DFT results

1. partially F-substituted Si(111):Cl (one Cl per top Si atom, 5.2 Cl nm⁻² exchanged for F), removal of one surface atom as SiF4(g), 1.15 nm² cell: RPBE//r2SCAN+rVV10 (remark: not checked against measurements; an upper bound) ΔE<sub>removal</sub> at the most favorable site found, with any ligands drawn from the surface 4.02 eV
2. initially bare Cu(110), after adsorbing 2.8 O per nm², removal of one surface atom as CuO(g), 0.72 nm² cell: RPBE//r2SCAN+rVV10 (remark: not checked against measurements; a rebuilt layer, which a real surface needn't reach; an upper bound) ΔE<sub>removal</sub> at the most favorable site found, with any ligands drawn from the surface 4.64 eV
3. initially clean Ge(100)-p(2×2) with buckled dimers after adsorption of 1.6 HBr molecules per nm², removal of one surface atom as GeBr2(g), 1.28 nm² cell: rev-vdW-DF2//r2SCAN+rVV10 (remark: not checked against measurements; an upper bound) ΔE<sub>removal</sub> at the most favorable site found, with any ligands drawn from the surface 3.10 eV
4. initially clean Al(111) after adsorption of 21.8 F atoms per nm², removal of one surface atom as AlF3(g), 0.83 nm² cell: RPBE//r2SCAN+rVV10 (remark: not checked against measurements; a rebuilt layer, which a real surface needn't reach; an upper bound) ΔE<sub>removal</sub> at the most favorable site found, with any ligands drawn from the surface 1.79 eV
5. originally adsorbate-free bixbyite In<sub>2</sub>O<sub>3</sub>(111) following oxygen-to-chlorine exchange (5.1 O removed per nm², 2 Cl added per O removed), removal of one surface atom as InCl3(g), 1.78 nm² cell: r2SCAN+rVV10 (remark: not checked against measurements; a rebuilt layer, which a real surface needn't reach; an upper bound) ΔE<sub>removal</sub> at the most favorable site found, with any ligands drawn from the surface 1.08 eV
6. GaN (0001) face bearing H<sub>2</sub>O on one in four first-layer Ga atoms and OH on all the others, once Br has displaced 5.7 OH/nm², removal of one surface atom as GaBr3(g), 1.05 nm² cell: rev-vdW-DF2//r2SCAN+rVV10 (remark: not checked against measurements; a rebuilt layer, which a real surface needn't reach; an upper bound; the polar slab has an unscreened field; the starting surface has a lower form) ΔE<sub>removal</sub> at the most favorable site found, with any ligands drawn from the surface 3.51 eV
7. fluorinated wurtzite ZnO(0001), with 5.6 bridging F per nm², after replacing 3.7 O per nm² by 2 F each, removal of one surface atom as ZnF2(g), 1.08 nm² cell: r2SCAN+rVV10 (remark: not checked against measurements; an upper bound; the polar slab has an unscreened field) ΔE<sub>removal</sub> at the most favorable site found, with any ligands drawn from the surface 3.90 eV
8. TiN(100) from a bare start, with 1.4 N per nm² substituted, each by 2 O, removal of one surface atom as TiO2(g), 0.71 nm² cell: rev-vdW-DF2//r2SCAN+rVV10 (remark: not checked against measurements; a rebuilt layer, which a real surface needn't reach; an upper bound) ΔE<sub>removal</sub> at the most favorable site found, with any ligands drawn from the surface 8.28 eV
9. Si0.5Ge0.5(100)-(2×1), with one H on each dimer atom, after adsorbing 1.6 HCl per nm², removal of one surface atom as SiH2(g), 1.23 nm² cell: RPBE//r2SCAN+rVV10 (remark: not checked against measurements; a rebuilt layer, which a real surface needn't reach; an upper bound; one random arrangement of the alloy) ΔE<sub>removal</sub> at the most favorable site found, with any ligands drawn from the surface 3.38 eV
10. H-adsorbed InP(110) (θ = 2.7 H/nm², initially adsorbate-free surface), removal of one surface atom as PH3(g), 1.47 nm² cell: rev-vdW-DF2//r2SCAN+rVV10 (remark: not checked against measurements; an upper bound) ΔE<sub>removal</sub> at the most favorable site found, with any ligands drawn from the surface 0.91 eV
11. initially clean Ru(10-10) after adsorption of 26.2 O atoms per nm², removal of one surface atom as Ru(g), 0.92 nm² cell: rev-vdW-DF2//r2SCAN+rVV10 (remark: not checked against measurements; a rebuilt layer, which a real surface needn't reach; an upper bound; its electronic state is in doubt; r2SCAN+rVV10's magnetism here may be an artefact) ΔE<sub>removal</sub> at the most favorable site found, with any ligands drawn from the surface 7.55 eV
12. initially clean amorphous HfO<sub>2</sub> with 7.5 O atoms per nm² each replaced by 2 Cl, removal of one surface atom as HfCl4(g), 1.20 nm² cell: rev-vdW-DF2//r2SCAN+rVV10 (remark: not checked against measurements; a rebuilt layer, which a real surface needn't reach; an upper bound; one patch of a glass that a learned potential made; the slab may be too thin) ΔE<sub>removal</sub> at the most favorable site found, with any ligands drawn from the surface 0.88 eV
13. initially bare rutile TiO2(110), after adsorbing 7.8 HBr per nm², removal of one surface atom as H2O(g), 1.15 nm² cell: r2SCAN+rVV10 (remark: not checked against measurements; an upper bound; sensitive to the slab's thickness) ΔE<sub>removal</sub> at the most favorable site found, with any ligands drawn from the surface 0.90 eV
14. initially clean Ni(100) after adsorption of 16.7 N atoms per nm², removal of one surface atom as Ni(g), 0.96 nm² cell: RPBE//r2SCAN+rVV10 (remark: not checked against measurements; a rebuilt layer, which a real surface needn't reach; an upper bound; its electronic state is in doubt) ΔE<sub>removal</sub> at the most favorable site found, with any ligands drawn from the surface 5.48 eV
15. AlN(10-10), with one OH on each top Al and one H on each top N, after adsorbing 6.5 HCl per nm², removal of one surface atom as NH3(g), 0.93 nm² cell: r2SCAN+rVV10 (remark: not checked against measurements; a rebuilt layer, which a real surface needn't reach; an upper bound; the starting surface has a lower form) ΔE<sub>removal</sub> at the most favorable site found, with any ligands drawn from the surface 1.70 eV
16. initially clean α-Al<sub>2</sub>O<sub>3</sub>(0001) surface with 2.9 O atoms per nm² each replaced by 2 Br, removal of one surface atom as AlBr3(g), 1.37 nm² cell: RPBE//r2SCAN+rVV10 (remark: not checked against measurements; a rebuilt layer, which a real surface needn't reach; an upper bound) ΔE<sub>removal</sub> at the most favorable site found, with any ligands drawn from the surface 4.09 eV